First-principles data

According to RPBE//rev-vdW-DF2, SiH2Cl2* → SiH2Cl* + Cl* on Ni/Si-terminated NiSi(111) with 1.3 iPr-amd per nm² (1.54 nm² cell, iPr-amd: N,N'-diisopropylacetamidinate) has a reverse activation barrier from the separately adsorbed products of 1.72 eV and an energy of the transition state relative to the gas-phase reactant of 1.23 eV.
At the r²SCAN+rVV10//rev-vdW-DF2 level, the reaction SiH2Cl2* → SiH2Cl* + Cl* on Si-terminated C54-TiSi2(111) precovered with 4.4 CH3CH(CH3)O per nm² (1.36 nm² cell) (remark: the same calculation in rev-vdW-DF2 missed its lab check on clean surfaces' barriers; the surface itself rearranges; the layer rearranges into a higher form than its reference, and a lower one may exist; the layer has a lower arrangement that the search missed; counts from the reactant's rearranged layer; the top may be too high, as its layer is in a higher form than the reactant's; the search may have missed a lower arrangement of the layer; getting through the layer probably has a higher barrier) shows a reverse activation barrier from the separately adsorbed products of 0.67 eV.
According to RPBE//rev-vdW-DF2, the reaction N2O* → NO* + N* on Mo(110) precovered with 1.8 CH2CHCHCH2 per nm² (1.12 nm² cell) (remark: the layer rearranges into a lower form than its reference; the layer has a lower arrangement that the search missed; the layer rearranges into a higher form than its reference, and a lower one may exist) has a reverse activation barrier from the separately adsorbed products of 2.62 eV.
At the optB88-vdW//rev-vdW-DF2 level, AlH(CH3)2* → Al(CH3)2* + H* on Al-terminated RuAl(100) with 2.5 EtCp nm⁻² preadsorbed (cell cross-section 1.61 nm^2) (remark: the same calculation in rev-vdW-DF2 missed its lab check on clean surfaces' barriers; the layer rearranges into a higher form than its reference, and a lower one may exist; an adsorbed state may be short-lived; the search may have missed a lower arrangement of the layer) shows a reverse activation barrier from the separately adsorbed products of 0.49 eV.